Computed values

At the DFT-r2SCAN level, a substitutional Li impurity at the Na site (LiNa) (site 3 of 3) in BrCl4Na5 (#12) (1 in 15) shows a cell length a of 6.899 Å, a unit-cell edge length b of 3.983 Å, a length of lattice vector c of 16.42 Å, an average distance from the impurity site to the 6 nearest atoms of 2.748 Å and a change in cell volume per atom of -1.464 %. At the PBE+D3(BJ) level, a substitutional N impurity at the S site (NS) in MoSTe (#186) (12.5% N) shows a cell length a of 3.305 Å, a length of lattice vector c of 12.66 Å, an average distance from the impurity site to the 3 nearest atoms of 2.001 Å and a change in cell volume per atom of -1.247 %. According to DFT-PBEsol, Ge5N8Sn (#6) has a cell length a of 8.105 Å, a unit-cell edge length b of 3.138 Å and a length of lattice vector c of 8.202 Å. According to DFT-PBEsol, Al2NP (R-3m) has a cell length a of 3.141 Å, a length of lattice vector c of 16.59 Å, a mass density of 3.477 g/cm³, an average nearest-neighbor distance ⟨dNN⟩ of 2.219 Å and a shortest interatomic distance d_min of 2.150 Å. At the DFT-PBE level, MgZnHf2O6 (R3) shows a cell length a of 5.310 Å and a length of lattice vector c of 14.39 Å. According to DFT-PBEsol, Cs2RbI3 (I4/mmm) has a cell length a of 5.338 Å and a length of lattice vector c of 22.59 Å. According to DFT-PBEsol, BrCl3Cu4 (#156) has a cell length a of 3.769 Å and a length of lattice vector c of 12.52 Å. At the PBE+D3(BJ) level, ZrMoS4 (P3m1) shows a cell length a of 6.672 Å and a length of lattice vector c of 12.03 Å. According to DFT-PBE, a substitutional Mn impurity at the Co site (MnCo) in Al4Co (#166) (25% Mn) has a cell length a of 2.824 Å, a length of lattice vector c of 32.47 Å, an average distance from the impurity site to the 6 nearest atoms of 2.531 Å and a change in cell volume per atom of 0.846 %. At the DFT-r2SCAN level, a substitutional Zr impurity at the Hf site (ZrHf) (next to 1 C and 5 N) in CHf4N3 (#12) (25% Zr) (remark: doubtful) shows a cell length a of 10.71 Å and a change in cell volume per atom of 1.278 %. According to DFT (LDA), AlAs2Ga (#8) has a cell length a of 6.881 Å, a unit-cell edge length b of 11.91 Å and a length of lattice vector c of 6.542 Å. According to DFT-PBEsol, a substitutional Cd impurity at the Ga site (CdGa) in Ga2MgSc2 (#127) (12.5% Cd) has a cell length a of 7.196 Å, a length of lattice vector c of 3.827 Å, an average distance from the impurity site to the 9 nearest atoms of 2.881 Å and a change in cell volume per atom of 1.816 %. According to DFT-PBEsol, a substitutional I impurity at the Te site (ITe) in PdSeTe (#156) (16.7% I) has a cell length a of 3.914 Å, a length of lattice vector c of 4.889 Å, an average distance from the impurity site to the 3 nearest atoms of 2.708 Å and a change in cell volume per atom of 1.175 %. At the rev-vdW-DF2 level, As substituting for Se (site 1 of 3) in Ti2ZrS3Se3 (P3m1) (8.33% As) shows a cell length a of 3.534 Å, a length of lattice vector c of 17.56 Å, an average distance from the impurity site to the 3 nearest atoms of 2.615 Å and a change in cell volume per atom of -1.014 %. According to PBE+D3(BJ), TaMoS2Se2 (P-6m2) has a cell length a of 3.290 Å and a length of lattice vector c of 12.31 Å. According to DFT-PBE, a substitutional Al impurity at the Sn site (AlSn) (site 1 of 3) in Si3Sn (#8) (16.7% Al) has a cell length a of 11.27 Å, a unit-cell edge length b of 3.974 Å, a length of lattice vector c of 13.34 Å, an average distance from the impurity site to the 4 nearest atoms of 2.503 Å and a change in cell volume per atom of -1.907 %.